HSE06 hybrid DFT gives Rh16W7SeO48 (Fmmm) a calculated electronic band gap of 0.96 eV.